First-principles data

* gaseous NI, name: nitrogen monoiodide: ωB97M-V//ωB97X-D3(BJ) energy change on geometry relaxation after vertical electron attachment to the neutral (anion breaks into loosely associated fragments) -0.42 eV
* gaseous SnH2(NMe2), name: (dimethylamido)dihydridotin: ωB97M-V//ωB97X-D3(BJ) energy of the relaxed anion relative to the anion at the neutral geometry -0.59 eV